Computed values

Mg2IrGa [Fm-3m], neutral Mg vacancy / r2SCAN / change of the net moment by a vacancy 0.00 μB
magnesium boron nitride [#194], V_B^× / r2SCAN / change of the net moment by a vacancy 1 μB
VMg2N3 [#36], Vac_V^× / r2SCAN / change of the net moment by a vacancy 1 μB
VPbKO4 [#62], Vac_O^× / PBEsol / change of the net moment by a vacancy 0.00 μB